Calculated properties

Mg3CdZn2O6 (Pmm2), aluminum dopant on a zinc site (site 1 of 2), 1 out of 8 / PBEsol / ΔE_sub: -3.31 eV
MgZn4S3Te2 (11-20) surface (R3m), d_slab = 4.0 Å / HSE06 / surface energy σ: 0.18 J m⁻²
Ba2ScBiO6 (R-3), neutral Li interstitial, 30-atom cell / HSE06 / calculated HOMO-LUMO gap: 0.694 eV / maximum site-projected spin moment: 0.169 μB
CdHgTe2 (P3m1), neutral tellurium vacancy (site 2 of 6), simulation box of 36 atoms / r2SCAN / average outward displacement of the defect's nearest neighbors: -0.508 angstrom / maximum host-atom displacement: 1.044 angstrom